Simulation summary

## orthorhombic AlGaN₂ in Pna2₁
r2SCAN+rVV10 results
total magnetic moment per atom: 0.0 μB per atom

## tetragonal Cu₅S₄ in I4̄2m
r2SCAN+rVV10 results
total magnetic moment per atom: 0.0 μB per atom

## orthorhombic BeCsAsO₄ in Pna2₁
r2SCAN results
total magnetic moment per atom: 0.0 μB per atom

## orthorhombic Pa₂LuO₆ in Immm
r2SCAN results
remark: the magnetic order is undecided
total magnetic moment per atom: 0.1 μB per atom

## hexagonal Rb₄OBr₂ in P6̄2m
r2SCAN+rVV10 results
total magnetic moment per atom: 0.0 μB per atom

## MoPt in Pmma
r2SCAN results
total magnetic moment per atom: 0.0 μB per atom

## monoclinic Sr₂BaI₆ in C2/c
r2SCAN+rVV10 results
total magnetic moment per atom: 0.0 μB per atom

## monoclinic Mg₃Se₂S in Cc
r2SCAN results
total magnetic moment per atom: 0.0 μB per atom

## cubic In₇GeIrO₈ in F4̄3m
r2SCAN results
total magnetic moment per atom: 0.0 μB per atom

## auricupride (AuCu₃)
r2SCAN results
total magnetic moment per atom: 0.0 μB per atom

## rutile HfO₂
B3LYP results
total magnetic moment per atom: 0.0 μB per atom

## NiGe in P4/nmm
r2SCAN results
total magnetic moment per atom: 0.0 μB per atom

## orthorhombic Bi₂Mg₃O in Cmcm
r2SCAN+rVV10 results
total magnetic moment per atom: 0.0 μB per atom

## monoclinic Mo₃Cs₂O₁₀ in C2/c
r2SCAN+U results
total magnetic moment per atom: 0.0 μB per atom

## hexagonal MnTbO₃
r2SCAN results
remark: 4f moments left out; the magnetic order is undecided
total magnetic moment per atom: 0.3 μB per atom

## tetragonal ScLaSb in I4/mmm
PBEsol results
remark: the magnetic order is undecided
total magnetic moment per atom: 0.1 μB per atom

## monoclinic TcSn₇Ag₁₆Se₁₆S₈ in Pm
r2SCAN+rVV10 results
total magnetic moment per atom: 0.0 μB per atom

## Th2S3 in C2/m
r2SCAN+rVV10 results
total magnetic moment per atom: 0.0 μB per atom

## triclinic Sn₁₆Zn₁₅NbAs₂₄N₈ in P1
r2SCAN results
total magnetic moment per atom: 0.0 μB per atom

## triclinic Ca₁₁SnO₁₂F₁₂ in P1
r2SCAN results
total magnetic moment per atom: 0.0 μB per atom

## orthorhombic SnHf₃ in Cmcm
r2SCAN+rVV10 results
total magnetic moment per atom: 0.0 μB per atom

## tetragonal Cd₂SiS₄ in I4̄
r2SCAN results
total magnetic moment per atom: 0.0 μB per atom

## tetragonal MgCu₂SiS₄ in I4̄2m
r2SCAN results
total magnetic moment per atom: 0.0 μB per atom

## Y2PS in R-3m
r2SCAN results
total magnetic moment per atom: 0.0 μB per atom